PBEsol gives tetragonal strontium gold copper silicide (SrAuCuSi2) (space group I-4m2) (+1.6% [001] uniaxial strain) a density of states N(E) averaged over approximately EF ± 0.2 eV of 0.308 states/eV per atom, an energy relative to the unstrained structure of 1.774 meV/atom and a longitudinal stress in uniaxial tension (+) or compression (−) of 1.981 GPa. MACE-MPA-0 (machine-learned potential) gives tetragonal Au-Ag-Cu compound Au3AgCu2 (space group P4/mmm) a lowest ω_opt(Γ) (< 0 if imaginary) of 47.99 1/cm.